Q: What does PBEsol give for Sc-doped wurtzite GaN (25% of cations replaced), dopants in full columns along [0001] (stress-free, Ga36Sc12N48 cell, single domain) (remark: not checked against measurements)?
A: The elastic constant C11 is 287 GPa, the elastic constant C12 is 136 GPa, the elastic constant C13 is 113 GPa, the elastic constant C33 is 271 GPa and the elastic constant C44 is 76 GPa.

Q: What does transition-state theory on rev-vdW-DF2//r2SCAN+rVV10 give for the reaction Ru(tmm)(CO)3 → Ru(tmm)(CO)2* + CO (Ru(tmm)(CO)3 = tricarbonyl(trimethylenemethane)ruthenium) at a full inhibitor layer of acetic acid (bound by AcOH + OH* → C2H3O2* + H2O; 4.1 per nm²) on amorphous MoO3 with 4.1 × 10¹⁴ OH/cm² (model of Mo native oxide) (1.46 nm² cell, gas at 10 Pa) (remark: not checked against measurements; from a constrained structure, not a true saddle; one patch of a glass that a learned potential made; the reference layer relaxed to a lower form; with estimated vibrations)?
A: The log10 of the reaction probability per collision (250 °C) is -16.8.

Task: estimate the ωB97X-D3(BJ) result for gaseous GeCl4(NH3) (name: amminetetrachlorogermanium).
Answer: largest Cl-Ge-N angle 180 degrees

Q: What does r2SCAN give for a Zn atom (bonded to 4 O; 3.29 Å from the defect) at an O vacancy (charge 0; the missing O was bonded to 2 In and 2 Ga; nearest metals In at 1.6 Å, Ga at 2.0 Å, Ga at 2.4 Å, In at 2.6 Å and Zn at 2.9 Å) in amorphous InGaZnO4 (remark: not checked against measurements; a learned potential made the glass; with the core hole its sign may differ)?
A: The initial-state Zn 1s binding-energy shift (relative to its element's mean in the defect-free film) is 0.64 eV and the initial-state Zn 1s binding-energy shift (relative to the same atom without the defect) is 0.21 eV.